Computed values

We ran r2SCAN+U shifted to the HSE06 gap on the rubidium sodium cerium bromide RbNa2CeBr6 (R3, rhombohedral) and found that its n(E ⊥ c) at 589 nm is 1.63 and its refractive index n in the crystallographic c direction at λ = 589 nm is 1.62.
When intermetallic La8ScIn2 (Immm, orthorhombic) is calculated with r²SCAN, the Bader partial charge averaged over La sites is 0.47 e, the Bader partial charge averaged over Sc sites is -0.17 e and the Bader partial charge averaged over In sites is -1.78 e.
We ran r²SCAN on Pt2CuAu (R-3m) and found that its plasma frequency is 6.96 eV, its square root of the mean-square Fermi velocity is 8.04 ×10⁵ m/s, its product of electrical resistivity ρ and carrier mean free path λ is 8.31 ×10⁻¹⁶ Ω m², its ω_p,min is 5.60 eV, its ħω_p (max) is 7.55 eV and its product of bulk resistivity and mean free path (ρ_0λ) along the optimal axis is 7.01 ×10⁻¹⁶ Ω m².
When Ag3ClI2 (P3m1, trigonal) is calculated with HSE06, the calculated smallest valence-to-conduction band separation at the same k-point is 2.16 eV, the calculated band gap with SOC is 1.88 eV and the calculated E_g^dir (with SOC) is 1.88 eV.
When intermetallic LaYCo6 (R3m, rhombohedral) is calculated with r²SCAN, the ⟨V_Bader⟩(La) is 19.9 Å³, the ⟨V_Bader⟩(Y) is 14.7 Å³ and the ⟨V_Bader⟩(Co) is 14.6 Å³.
We ran r2SCAN+rVV10 on Na2Se2TeZr (C2/m, monoclinic) and found that its valence-band hole effective mass at an angle of 17° to the reciprocal axis a* is 0.28 m0, its b-axis hole effective mass is 0.87 m0 and its hole effective mass m_h* at 17° from [001] is 0.91 m0.
When the manganese gold carbide Mn2AuC (R-3m, rhombohedral) is calculated with r²SCAN, the Mn spin moment magnitude (with SOC) is 2.75 μB and the C spin moment magnitude (with SOC) is 0.32 μB.
We ran r2SCAN+rVV10 on the silver lead iridium chloride Ag2PbIrCl8 (P2/m, monoclinic) and found that its mean energy of the filled iridium 5d states measured from the Fermi level is -2.88 eV, its occupation n_3p per Cl atom is 5.4 and its mean energy of the filled chlorine 3p states measured from the Fermi level is -3.09 eV.
When the potassium bismuth copper chloride KBiCuCl6 (C2, monoclinic) is calculated with r2SCAN+U+rVV10, the E_VBM − E_VBM(opposite spin) is 0.05 eV and the CBM offset between the two spin channels is 2.95 eV.
When Na2HgSnTe4 (C2) is calculated with r2SCAN+rVV10, the distance between the nearest tin and tellurium atoms is 2.75 Å, the distance between the nearest mercury and tellurium atoms is 2.82 Å and the distance between the nearest sodium and tellurium atoms is 3.04 Å.
When Ba3Lu2TcO9 (P-3m1) is calculated with r²SCAN, the 5d-projected local density of states at the Fermi level per eV per barium atom is 0.029, the 5d-projected local density of states at the Fermi level per eV per lutetium atom is 0.028, the 4f-projected local density of states at the Fermi level per eV per lutetium atom is 0.010, the 4d-projected local density of states at the Fermi level per eV per technetium atom is 1.06 and the 2p-projected local density of states at the Fermi level per eV per oxygen atom is 0.087.
We ran HSE06 on the scandium protactinium bromide ScPaBr6 (C2/m, monoclinic) and found that its calculated smallest valence-to-conduction band separation at the same k-point is 1.11 eV.
We ran r²SCAN on intermetallic Sc4ZrCu (P4/mmm, tetragonal) and found that its interband imaginary permittivity ε″ at 0.5 eV is 77, its interband imaginary permittivity ε″ at 0.75 eV is 55, its interband imaginary permittivity ε″ at 1 eV is 43, its interband imaginary permittivity ε″ at 1.25 eV is 27, its interband imaginary permittivity ε″ at 1.5 eV is 18 and its interband imaginary permittivity ε″ at 2 eV is 12.
We ran r²SCAN on intermetallic MoRu5 (Cm, monoclinic) and found that its E_form is -0.01 eV atom⁻¹.
We ran r2SCAN shifted to the HSE06 gap on AgBa2CuF2S2 (P-4m2, tetragonal) and found that its long-wavelength refractive index is 2.19, its ε_∞ is 4.80, its real refractive index (589 nm) is 2.30, its long-wavelength Δn is 0.078, its optical anisotropy Δn (589 nm) is 0.112 and its direct-transition absorption onset at α = 1 × 10⁴ cm⁻¹ is 2.76 eV.
When K3DyV2O8 (P-3m1) is calculated with r²SCAN, the conduction-band density-of-states effective mass is 2.8 m0, the 300 K effective density of conduction-band states N_C is 1.2e+20 per cm³, the E_CB2 − E_CB1 is 0.00 eV, the hole mass is 3.4 m0, the hole density-of-states effective mass is 9.6 m0 and the effective valence band density of states (300 K) is 7.5e+20 per cm³.